Task: estimate the revTPSS result for α-terbium (remark: 4f moments left out).
Answer: Tb spin magnetic moment m_s 0.00 Bohr magnetons
As measured, Tb (P63/mmc) has an ordered moment of 9.5 μB (hcp, for Tb, neutron diffraction).